Computed values

NaTlPaCl$_6$ (space group P$\bar{3}$1c); r²SCAN+rVV10; nearest neighbours (Pa–Cl): 2.65 Å; nearest neighbours (Na–Cl): 2.78 Å; nearest neighbours (Tl–Cl): 3.15 Å
Ca2Ag3Al (space group Fmmm); r²SCAN; nearest neighbours (Ag–Al): 2.61 Å; nearest neighbours (Ca–Ag): 3.23 Å